Calculated properties

formula & symmetry & system & method & remark & highest zone-center phonon frequency [cm⁻¹] \\
\hline
Cd2Hg2ZnS5 & I-4m2 & -1.5% biaxial strain in the (001) plane, other dimensions held & PBEsol & without LO-TO splitting & 305 \\
AgAlSnSe4 & I-4 & - & r²SCAN & without LO-TO splitting & 363 \\
rhombohedral ordered Zn$_{0.5}$Mg$_{0.5}$ & No. 166 & - & HSE06 & without LO-TO splitting & 243 \\
tetragonal VWCo$_{2}$Sb$_{2}$ & No. 115 & - & MACE-MPA-0 (machine-learned potential) & without LO-TO splitting & 237 \\
ScGaO3 & R-3 & - & r²SCAN & without LO-TO splitting & 678 \\
CsRbHOBr & Cm & - & PBEsol & without LO-TO splitting & 3652 \\
trigonal SrCuO$_{6}$I & No. 149 & - & SevenNet-0+D3(BJ) (machine-learned potential) & without LO-TO splitting & 641 \\
SrIr2Zn & R-3m & - & PBEsol & without LO-TO splitting & 255 \\
chalcopyrite ZnGeSb$_{2}$ & - & - & PBEsol & without LO-TO splitting & 222 \\
trigonal ZrSi$_{2}$O$_{6}$ & No. 162 & - & PBEsol & without LO-TO splitting & 810 \\
Hf3STe5 & P3m1 & - & rVV10 & without LO-TO splitting & 251 \\
monoclinic MgCd$_{2}$BeTe$_{4}$ & No. 6 & - & r2SCAN+D4 & without LO-TO splitting & 422 \\